Computed values

DFT (r2SCAN) predicts that a (110)-oriented surface of zircon GdVO4 (2 O termination above GdV, from the bulk band edges) has a CBM depth below vacuum of 4.67 eV.
r2SCAN+rVV10 with HSE06 band edges predicts that the Se vacancy in hexagonal CdSe (optimal growth conditions for forming the defect) (remark: further charges may be stable) has an E_f(q = +2, EF = E_VBM) of -0.34 eV, an E_f(q = +1, EF = E_VBM) of 1.06 eV and an E_f(q = 0, EF = E_VBM) of 1.38 eV.
hybrid DFT (HSE06) gives F at the Se position in ordered CdTe0.5Se0.5 in I-42d a donor level (+/0) above Ev of 1.45 eV and a donor ionization energy (+/0) of 0.01 eV.
r2SCAN+U predicts that CaFe5O7 in Cmcm has a shortest Fe–O bond length of 1.89 Å and a shortest Ca–O bond length of 2.27 Å.
DFT (r2SCAN) gives a pair made of Cl at the O position and Cu at the Zn position in wurtzite ZnO in P63mc an energy of the lowest-lying structure found with net charge 0 and pair distance 3.23 Å, referenced to the closest pair of 0.60 eV, an energy of the lowest-lying structure found with net charge 0 and pair distance 3.79 Å, referenced to the closest pair of 0.61 eV and an energy of the lowest-lying structure found with net charge 0 and pair distance 4.57 Å, referenced to the closest pair of 0.59 eV.
r2SCAN with HSE06 band edges gives Cl at the O position in Sr(NO3)2 in Pa-3 a donor level (+/0) above Ev of 2.24 eV, a donor ionization energy (+/0) of 3.64 eV, an acceptor ionization energy (0/−) of 3.01 eV and an acceptor level (0/−) below Ec of 2.87 eV.
hybrid DFT (HSE06) gives the Ta vacancy in ordered LiTa0.5Nb0.5O3 in R3 a triple donor level (3+/2+) above Ev of 0.63 eV, a triple donor level (3+/2+) below Ec of 4.53 eV, a transition level (0/5−) above Ev of 2.42 eV and a transition level (0/5−) below Ec of 2.73 eV.
hybrid DFT (HSE06) predicts that a (110)-oriented surface of ordered AgGa0.5Al0.5S2 in I-4 (S termination above AgAl, from the bulk band edges) has an ionization potential (IP) of 6.73 eV.
DFT (r2SCAN) predicts that migration of the Ca interstitial in LiTaO3 in R3c (rhombohedral, charge state +2) (remark: In r2SCAN the search met a form with two or more host atoms on other elements' sites, 3.2 eV under the path's top) has a migration barrier for 3D diffusion of 4.59 eV.
hybrid DFT (HSE06) gives interstitial Ag in 3R-AgScO2 a donor level (+/0) above Ev of 2.76 eV, a donor ionization energy (+/0) of 0.76 eV, an acceptor ionization energy (0/−) of 3.03 eV and an acceptor level (0/−) below Ec of 0.48 eV.
DFT (r2SCAN) gives a random alloy of NiAl1−xGax (x = 0.767) in Pm-3m a mixing energy of -1.6 meV/atom, an interaction parameter Ω of -0.017 eV per shared site, a ρ of 8.29 g/cm³ and a deviation from Vegard's law, (V − V_Vegard)/V_Vegard of -0.1 %.
r2SCAN+rVV10 predicts that Cs2Zr(BO3)2 in R-3m has a ΔEf of -2.84 eV/atom.
hybrid DFT (HSE06) gives F at the Se position in GaSe in C2/m (crystallographic site 4i, (x, y, z) = (0.34, 0, 0.94)) a transition level (+/−) above Ev of 1.34 eV and a transition level (+/−) below Ec of 0.81 eV.
r2SCAN with HSE06 band edges predicts that interstitial S in chalcopyrite CuAlS2 (remark: further charges may be stable) has an acceptor ionization energy (0/−) of 1.96 eV, an acceptor level (0/−) below Ec of 1.19 eV, a double acceptor level (−/2−) above Ev of 2.41 eV and a double acceptor level (−/2−) below Ec of 0.75 eV.
r2SCAN with HSE06 band edges gives the O vacancy in BiScO4 in Cmmm (Wyckoff site 4g, x = 0.31, y = 0, z = 0) (remark: further charges may be stable) a zero-phonon line for hole capture in charge state +1 of 1.21 eV, a dFC (hole capture, initial charge state +1) of 0.86 eV, a mean phonon energy ħω for hole capture at q = +1 of 45 meV, a lower bound on the Huang–Rhys factor S for hole capture in charge state +1 of 19.3 and a classical barrier ΔEb for non-radiative hole capture in the +1 charge state of 0.03 eV.
hybrid DFT (HSE06) predicts that interstitial Hg in Ag2HgI4 in P-42m (remark: further charges may be stable) has a transition level (2+/0) above Ev of 1.16 eV and a transition level (2+/0) below Ec of 0.87 eV.
DFT (r2SCAN) gives a (010)-oriented surface of ordered Cd0.2Zn0.8Se0.8S0.2 in Imm2 (Zn termination above Se, Se, Zn and CdS, from the bulk band edges) an ionization potential (IP) of 5.99 eV.
hybrid DFT (HSE06) gives a (001)-oriented surface of BeP2 in P41212 (BeP termination above 2 P, from the bulk band edges) an ionization potential (IP) of 5.81 eV.
DFT (r2SCAN) predicts that a (10-14)-oriented surface of Zr2CO in R-3m (Zr2CO termination above Zr2CO) has an outward relaxation of surface O atoms relative to the slab center of 0.00 Å and an outward relaxation of surface C atoms relative to the slab center of 0.08 Å.
r2SCAN+rVV10 with HSE06 band edges predicts that S on the Cd site in ordered Hg0.25Cd0.75S in P-43m (optimal growth conditions for forming the defect) (remark: further charges may be stable) has a formation energy for EF in the middle of the band gap of 1.99 eV.
hybrid DFT (HSE06) predicts that Mg vacancy in La2MgTiO6 in P21/c has a transition level (2+/2−) above Ev of 1.12 eV and a transition level (2+/2−) below Ec of 3.82 eV.
r2SCAN+rVV10 with HSE06 band edges gives Br at the Te position in Ba2Ge2Te5 in Pna21 (Wyckoff site 4a, (x, y, z) = (0.08, 0.7, 0.55), atomic chemical potentials minimizing the defect formation energy) a formation energy for EF in the middle of the band gap of 0.71 eV.
DFT (r2SCAN) gives the (110) surface of BiNiSe in P213 (ending in half a plane of Se over Ni) a surface energy σ of 0.66 J/m2.
DFT (r2SCAN) predicts that a (001)-oriented surface of MnCo4Ge6 in I-42m (2 Ge termination above 2 Co) has a magnetic moment within the atomic spheres of the uppermost Mn atoms of 4.36 Bohr magnetons.
DFT (r2SCAN) predicts that a (10-11)-oriented surface of ZrTaC2 in R-3m (Zr termination above C) has a vacuum work function of 3.01 eV.
r2SCAN+rVV10 with HSE06 band edges predicts that Sb at the Te position in In2MoO4(TeO3)2 in P21/c (Wyckoff position 4e at (0.19, 0.19, 0.47)) has a full width at half maximum of the emission band at 300 K for electron capture at charge 0 of 0.62 eV.
DFT (r2SCAN) gives a random alloy of LaYBiO2 in I4/mmm a mean La–O NN distance of 2.37 Å and a mean Y–O NN distance of 2.23 Å.
hybrid DFT (HSE06) gives Ta on W's site next to a vacancy of W in 2H-WS2 in P63/mmc (remark: Ta_W–v_W(-3) may not be converged; another spin is within 0.1 eV) a total magnetisation (charge state -3) of 0 Bohr magnetons.
r2SCAN+rVV10 gives a (10-11)-oriented surface of YI3 in R-3 (I termination above I and Y) an outward relaxation of surface I atoms relative to the slab center of 0.33 Å.
DFT (r2SCAN) predicts that a (011)-oriented surface of Cr8P5 in Amm2 (CrP termination above P) has a vacuum work function of 4.53 eV.
r2SCAN with HSE06 band edges predicts that Si at the B position in CaAl2O(BO3)2 in R-3c has a donor level (+/0) above Ev of 3.17 eV, a donor ionization energy (+/0) of 3.41 eV, an acceptor ionization energy (0/−) of 4.77 eV and an acceptor level (0/−) below Ec of 1.82 eV.
r2SCAN with HSE06 band edges predicts that Nb at the Mo position in majindeite (Mg2Mo3O8) has a free-to-bound emission linewidth at 300 K (hole capture in charge state -1) of 0.51 eV.